{"compound": "trigonal YSiAsO6", "space_group": "P312", "method": "DFT (r2SCAN)", "bulk modulus B0 [GPa]": 196}
{"compound": "BaBe2As2", "space_group": "I4/mmm", "system": "(103) surface", "method": "r²SCAN+rVV10", "surface energy per unit area [J/m^2]": 0.63}
{"compound": "trigonal Hf2CH2", "space_group": "P-3m1", "method": "DFT (r2SCAN)", "ρ [g/cm^3]": 12.14, "energy relative to competing phases [meV per atom]": -137, "cohesive energy of the solid [eV atom⁻¹]": 5.93, "density of states at the Fermi level [per eV per atom]": 0.11}
{"compound": "cubic Li2CuSi", "space_group": "F-43m", "system": "spin-orbit: if heavy", "method": "anisotropic Eliashberg theory in r²SCAN", "anisotropic Eliashberg Tc (r2SCAN, with any spin-orbit correction) [K]": 0.0}
{"compound": "V2P2O7", "space_group": "P21/c", "system": "element: V", "method": "harmonic phonons in HSE06 (as a correction to r²SCAN's, with PBEsol+U's Born charges)", "lowest ω_opt(Γ) from HSE06 (< 0 if imaginary) [cm⁻¹]": 99, "ω_max(Γ) (HSE06, no LO-TO splitting) [cm⁻¹]": 1227, "lowest phonon frequency at cell-doubling wavevectors (HSE06, negative if imaginary) [cm⁻¹]": 58, "largest imaginary phonon frequency (HSE06, given as negative, 0 if none) [cm⁻¹]": 0, "HSE06 maximum phonon frequency ω_max [cm⁻¹]": 1253, "first moment of the normalized HSE06 phonon DOS [cm⁻¹]": 502}
{"compound": "hexagonal ScAlO3", "space_group": "P63/mmc", "system": "temperature: 300", "method": "Boltzmann equation in PET-MAD, on a structure that the potential relaxed and DFT didn't", "mean LTC at 300 K (phonon Boltzmann equation, machine-learned force field) [W/m-K]": 22.10, "lattice thermal conductivity along the most conductive direction at 300 K from the Boltzmann transport equation with a machine-learned potential [W/m-K]": 25.16, "κL along the lowest-κ direction at 300 K (MLIP, BTE) [W/m-K]": 15.99, "lattice thermal conductivity anisotropy ratio κ_max/κ_min at 300 K (BTE, machine-learned potential)": 1.57, "isotropic average of κl at 300 K in the absence of isotopic disorder (MLFF-based Boltzmann transport calculation) [W/m-K]": 22.21, "average fractional linewidth Γ/ω at T = 300 K from the phonon BTE with an ML potential [%]": 1.30}
{"compound": "monoclinic AuWTe4", "space_group": "P21/m", "system": "no spin", "method": "DFT (r2SCAN)", "ρ [g/cm^3]": 8.23, "cohesive energy of the solid [eV atom⁻¹]": 3.39, "density of states at the Fermi level [per eV per atom]": 0.556}
{"compound": "tetragonal FeCoB2", "space_group": "I-4m2", "method": "r²SCAN, at 300 K with vibrations", "equilibrium volume at 300 K (r2SCAN + phonons) [Å3/atom]": 7.94}
{"compound": "monoclinic GeV3O9", "space_group": "Cc", "method": "r²SCAN+U with independent particles and r²SCAN+U's gap", "polarization anisotropy of the absorption onset [eV]": 0.15, "high-frequency dielectric constant ε∞ in the independent-particle approximation": 5.81, "α(589 nm) [per μm]": 4.90, "theoretical maximum solar cell efficiency for a film 30 nm thick [%]": 6.9}
{"compound": "orthorhombic RbInBr2", "space_group": "Pnma", "method": "r²SCAN+rVV10", "net spin moment [μ_B/atom]": 0.00}
{"compound": "Rb2BiNbO6", "space_group": "Fm-3m", "system": "(100) surface", "method": "DFT (r2SCAN)", "remark": "may be polar", "surface energy per unit area [J/m^2]": 0.68}
{"compound": "tetragonal Sc2CuN", "space_group": "P4/mmm", "method": "phonons alone in PBEsol, at 300 K", "electronic mean free path ℓ at T = 300 K [nm]": 8.4}
{"compound": "hexagonal Ni3Ge", "space_group": "P63/mmc", "method": "DFT (r2SCAN)", "pressure derivative of the highest zone-centre vibrational frequency [cm⁻¹ per GPa]": 3.13, "Grüneisen constant of the highest-wavenumber vibration at the Brillouin zone centre": 2.20, "pressure-induced shift rate of the highest-frequency Raman peak [cm⁻¹ per GPa]": 3.16, "lowest Grüneisen coefficient of Brillouin-zone-centre vibrations with frequencies exceeding 50 cm⁻¹": 1.66, "bulk modulus B under hydrostatic conditions [GPa]": 218, "highest Γ-point phonon frequency without LO–TO splitting [cm⁻¹]": 310}
{"compound": "monoclinic Dy6ZnTiO12", "space_group": "Cm", "method": "DFT (r2SCAN)", "ρ [g/cm^3]": 7.99, "energy relative to competing phases [meV per atom]": 26}
{"compound": "orthorhombic LiCaYPd2", "space_group": "Pnma", "method": "DFT (PBEsol)", "bulk modulus B0 [GPa]": 59}
{"compound": "hexagonal LiCl(10-10) slab", "space_group": "P63mc", "method": "DFT (r2SCAN)", "ionization energy [eV]": 7.81}
{"compound": "cubic LaY3BiTe3", "space_group": "Pm-3m", "method": "DFT (r2SCAN)", "second-highest principal plasma energy divided by the highest": 1, "total solar absorptance of a smooth, flat surface [%]": 56, "luminous transmittance in daylight (10 nm film) [%]": 62, "plasmonic figure of merit −ε′/ε″ at 633 nm": 0.00, "reflectivity at 633 nm [%]": 20, "polarised reflectance contrast ΔR at 633 nm [points]": 0}
{"compound": "trigonal VMoTe2Cl2", "space_group": "P3m1", "method": "r²SCAN+rVV10", "ΔHf [eV atom⁻¹]": -1.03}
{"compound": "tetragonal Ba2HgMoO6", "space_group": "I4/m", "method": "r²SCANh", "computed minimum vertical gap between the valence and conduction bands [eV]": 3.23, "computed band gap in the presence of spin-orbit coupling [eV]": 2.73, "ρ [g/cm^3]": 7.46, "energy relative to competing phases [meV per atom]": 82}
{"compound": "trigonal HgMo3Se6", "space_group": "P-3m1", "method": "r²SCAN+rVV10", "ρ [g/cm^3]": 7.52, "energy relative to competing phases [meV per atom]": 4, "cohesive energy of the solid [eV atom⁻¹]": 4.17}
{"compound": "trigonal SnGe2Te3", "space_group": "P3m1", "method": "r²SCAN+rVV10", "net spin moment [μ_B/atom]": 0.00}
{"compound": "cubic NF3(201) slab", "space_group": "P213", "method": "r²SCAN+rVV10", "surface energy per unit area [J/m^2]": 0.08}
{"compound": "Zn3GaAl4", "space_group": "R-3m", "method": "r²SCAN, from the Fermi surface", "⟨ωp⟩ [eV]": 10.15}
{"compound": "alpha-NaAlO2", "space_group": "R-3m", "method": "DFT (r2SCAN)", "static εr": 7.9}